Computed values

The K-C pair (K_i–C_O) in low quartz (SiO2) (q = -1, point group C1) was studied in PBEsol at r2SCAN's lattice, where its mean distance from C to 3 Si neighbours (for the defect's C) equals 1.761 Å.
Within RPBE at r2SCAN's lattice, the O-C pair (O_i–C_i) in Si (Cs geometry, charge q = +1) is found to have a mean distance from C to 3 Si neighbours (for the defect's C, 64-site cell, one k-point) of 1.807 Å and a mean distance from O to 2 Si neighbours (for the defect's O, 64-site cell, one k-point) of 1.781 Å.